DFT results

AgLaMgSi2 (I-4m2, No. 119) was studied in PBEsol, where its elastic constant C33 equals 129.5 GPa, its elastic constant C44 equals 47.80 GPa, its Poisson's ratio (Hill average) equals 0.270, its longitudinal speed of sound in a polycrystal equals 5.170 km/s, its transverse speed of sound in a polycrystal equals 2.904 km/s and its elastic Debye temperature equals 355.7 K.
Cu2Pd5Sb (I4/mmm, No. 139) was studied in PBEsol, where its elastic constant C33 equals 209.6 GPa, its elastic constant C44 equals 83.09 GPa, its Poisson's ratio (Hill average) equals 0.366, its longitudinal speed of sound in a polycrystal equals 4.751 km/s, its transverse speed of sound in a polycrystal equals 2.184 km/s and its elastic Debye temperature equals 301.5 K.
Within PBEsol, TaNb4Ge3 (I4/mcm) is found to have an elastic constant C33 of 334.1 GPa, an elastic constant C44 of 83.91 GPa, a Poisson's ratio (Hill average) of 0.271, a longitudinal speed of sound in a polycrystal of 5.884 km/s, a transverse speed of sound in a polycrystal of 3.296 km/s and an elastic Debye temperature of 430.4 K.
Sc2TeS (P63/mmc, No. 194) was studied in PBEsol, where its elastic constant C33 equals 158.9 GPa, its elastic constant C44 equals 79.56 GPa, its Poisson's ratio (Hill average) equals 0.251, its longitudinal speed of sound in a polycrystal equals 5.619 km/s, its transverse speed of sound in a polycrystal equals 3.239 km/s and its elastic Debye temperature equals 393.1 K.
PdMg3Ca2 (R-3m, No. 166) was studied in WC, where its elastic constant C33 equals 81.65 GPa, its elastic constant C44 equals 24.19 GPa and its Poisson's ratio (Hill average) equals 0.279.
LaRhAsF (P4/nmm) was studied in PBEsol, where its elastic constant C33 equals 158.1 GPa, its elastic constant C44 equals 72.78 GPa, its Poisson's ratio (Hill average) equals 0.273, its longitudinal speed of sound in a polycrystal equals 5.110 km/s, its transverse speed of sound in a polycrystal equals 2.855 km/s and its elastic Debye temperature equals 366.1 K.
TiMo2TaS8 (P-6m2) was studied in rVV10, where its elastic constant C33 equals 57.88 GPa, its elastic constant C44 equals 8.53 GPa and its Poisson's ratio (Hill average) equals 0.282.
Within r2SCAN, InAl2C (P63/mmc) is found to have an elastic constant C33 of 245.3 GPa, an elastic constant C44 of 30.23 GPa, a Poisson's ratio (Hill average) of 0.254, a longitudinal speed of sound in a polycrystal of 6.181 km/s, a transverse speed of sound in a polycrystal of 3.551 km/s and an elastic Debye temperature of 478.7 K.
Within PBEsol, CuBaPS4 (I-4, No. 82) is found to have an elastic constant C33 of 32.80 GPa, an elastic constant C44 of 9.35 GPa, a Poisson's ratio (Hill average) of 0.358, a longitudinal speed of sound in a polycrystal of 3.853 km/s, a transverse speed of sound in a polycrystal of 1.811 km/s and an elastic Debye temperature of 207.1 K.
NiCrSrP2 (I-4m2, No. 119) was studied in PBEsol, where its elastic constant C33 equals 95.28 GPa, its elastic constant C44 equals 47.14 GPa, its Poisson's ratio (Hill average) equals 0.250, its longitudinal speed of sound in a polycrystal equals 5.583 km/s, its transverse speed of sound in a polycrystal equals 3.223 km/s and its elastic Debye temperature equals 417.2 K.
Within LDA, ZnCdSiGeAs4 (I-4, No. 82) is found to have an elastic constant C33 of 98.45 GPa, an elastic constant C44 of 48.01 GPa, a highest zone-centre vibration of the computed cell of 379.8 cm⁻¹, an energy of mixing from CdZnSi2As4 and CdZnGe2As4 in the I-4 structure of 2.161 meV/atom, a Poisson's ratio (Hill average) of 0.283 and a longitudinal speed of sound in a polycrystal of 4.766 km/s.
TlCdCrCl6 (P312) was studied in PBEsol, where its elastic constant C33 equals 20.35 GPa, its elastic constant C44 equals 8.75 GPa, its largest spin moment on one atom equals 2.725 μB, its Poisson's ratio (Hill average) equals 0.338, its longitudinal speed of sound in a polycrystal equals 2.879 km/s and its transverse speed of sound in a polycrystal equals 1.426 km/s.